gas-phase dissociative ionization e⁻ + V(O)Me → VMe + O⁺ + 2 e⁻ / PBE0-D3(BJ)//ωB97X-D3(BJ) (remark: not checked against measurements) / thermochemical reaction threshold ΔE(0 K) 19.97 eV
free-standing (211) slab of antipolar orthorhombic (Pbca) ZrO2 with 5 cation layers, indexed on a 10.1 × 5.3 × 5.1 Å cell, at +3% biaxial strain, bare / r²SCAN+rVV10 (remark: not checked against measurements) / in-plane stress along the 7.54 Å cell edge in the bulk crystal at the same strain (tensile positive) 9.95 GPa / yy component of the bulk stress tensor at equal strain (x along the 7.54 Å cell vector, z along the film normal, positive for tension) 10.37 GPa / absolute value of the bulk shear stress τ_xy at the film's strain (x along the 7.54 Å lattice vector, z along the film normal) 0.91 GPa / in-plane surface stress τ in the direction of the 7.54 Å cell vector (positive in tension) -0.58 N/m / surface stress component perpendicular to the 7.54 Å axis (positive in tension) -3.09 N/m / magnitude of the surface shear stress along the 7.54 Å cell edge 2.36 N/m